Computed values

Task: estimate the HSE06 hybrid DFT result for a (11-20)-oriented SnFeLa2O6 surface (R-3, no. 148) (5.8 Å slab) (remark: not the ground state).
Answer: electron affinity 3.7 eV

Task: estimate the PET-MAD-S 1.6 (machine-learned potential) result for the (100) surface of Cs2PbF2Cl2 (I4/mmm) (7.3 Å film).
Answer: surface formation energy 0.2 J m-2

Q: What does DFT-LDA give for a (0 0 1)-oriented rock-salt neptunium mononitride surface (14.4 Å slab)?
A: The surface formation energy is 1.9 J m-2.

Task: estimate the PET-OMAD-S (machine-learned potential) result for a (10-10)-oriented Ga3RhCa3Ge2 surface (P-62m, no. 189) (11.9 Å slab).
Answer: surface formation energy 0.9 J m-2

Q: What does PBEsol+DMFT give for OsMoTa2 (Fm-3m, no. 225)?
A: The calculated energy band gap is 0.0 eV.

Task: estimate the GGA-PBEsol result for a (1 1 0)-oriented Mo2Ti surface (I4/mmm, no. 139) (4.4 Å slab).
Answer: average DOS within approximately ±0.2 eV of the Fermi level 1.648 states/eV per atom

Task: estimate the vdW-DF-cx result for hexagonal BaBr2 (P-62m).
Answer: calculated energy band gap 4.1 eV

Task: estimate the HSEsol result for a (0 1 0)-oriented CoTiP surface (Pnma, no. 62) (3.5 Å slab) (remark: doubtful: it includes the strain energy of another functional's geometry).
Answer: surface formation energy 2.9 J m-2

Q: What does MACE-MPA-0 (machine-learned potential) give for a neutral missing Al atom (v_Al) in AlLa3O (Pm-3m, no. 221) (vs. pure elements, 40 atoms/cell)?
A: The defect formation enthalpy ΔHf is 2.2 eV.

Q: What does GAM give for Br incorporated on the O sublattice (Br_O) (next to 1 Ir) in IrBa2O4 (I4/mmm, no. 139) (site fraction 1/20) (remark: doubtful: it includes the strain energy of another functional's geometry)?
A: The ΔE_sub is 1.7 eV.

Q: What does r2SCAN meta-GGA give for a (1 1 0)-oriented Ba2As surface (Fm-3m, no. 225) (16.4 Å slab)?
A: The surface formation energy is 0.5 J m-2.

Task: estimate the DD-r2SCANH result for Cr substituting for Zr in ZrSiO4 (I41/amd) (1 in 6).
Answer: calculated energy gap between occupied and unoccupied states 2.108 eV, net spin magnetisation per cell 2 μB and maximum atom-resolved spin moment 2.335 μB

Q: What does r2SCAN+SOC give for Pb substituting for Sb in PdSbF6 (Fm-3m) (1 in 4) (remark: doubtful: it includes the strain energy of another functional's geometry)?
A: The ΔE_sub is 0.1 eV.

Q: What does r2SCAN meta-GGA give for the (101) surface of Ca5Zn4Ga (P4/mmm) (7.1 Å film)?
A: The work function φ is 3.1 eV.

Q: What does PET-OMAD-S (machine-learned potential) give for Ta3TiVC5 (I4mm)?
A: The VRH shear modulus G is 170.2 GPa, the aggregate Young's modulus Y (VRH) is 426.7 GPa, the single-crystal elastic constant C11 is 516.3 GPa, the single-crystal elastic constant C12 is 239.2 GPa, the single-crystal elastic constant C13 is 119.4 GPa and the single-crystal elastic constant C33 is 609.8 GPa.

Q: What does HSE06 hybrid DFT give for Nb6WCN6 (P3m1)?
A: The single-crystal elastic constant C33 is 881.2 GPa, the single-crystal elastic constant C44 is 252.7 GPa and the ν_VRH is 0.218.

Q: What does GGA-PBEsol give for Hf2CSe (R3m, no. 160)?
A: The mean atomic volume is 15 A^3/atom.

Q: What does r2SCAN meta-GGA give for a (1 1 0)-oriented Mn3Cd2O8 surface (C2/m, no. 12) (10.0 Å slab) (remark: not the ground state)?
A: The magnetic moment is 0.7 Bohr magnetons per atom.

Task: estimate the r2SCAN meta-GGA result for a neutral missing Na atom (v_Na) in GaCd2NaO4 (I-42m, no. 121) (supercell size: 40 atoms).
Answer: calculated largest eigenvalue gap in the neighborhood of the Fermi level 1.484 eV and calculated energy gap between occupied and unoccupied states 0.000 eV

Task: estimate the r2SCAN+SOC result for a (11-20)-oriented Mo3V2Nb4 surface (P-3m1, no. 164) (9.0 Å slab).
Answer: work function φ 4.6 eV

Q: What does PET-MAD-S 1.6 (machine-learned potential) give for Ca2ScAg4Ge3 (P-4m2)?
A: The mean atomic volume is 21 A^3/atom.

Q: What does PBEsol+D3(BJ) give for a sheet of InSnSe3 (P-31m) (2 layers)?
A: The electron affinity is 4.9 eV.

Task: estimate the SOGGA result for ScCuZnAl (F-43m).
Answer: average DOS within approximately ±0.4 eV of the Fermi level 0.295 states/eV per atom

Task: estimate the HSE06 hybrid DFT result for a neutral Yb-on-Zn antisite (Yb_Zn) (site 2 of 3) in Zn11Yb (I41/amd, no. 141) (24-atom host supercell, Yb-rich regime) (remark: doubtful: it includes the strain energy of another functional's geometry).
Answer: defect formation enthalpy ΔHf 2.8 eV